Simulation summary

| crystal | symmetry | theory | ΔEf [eV/atom] |
|---|---|---|---|
| orthorhombic NdReOsB2 | F222, orthorhombic | r²SCAN | -0.35 |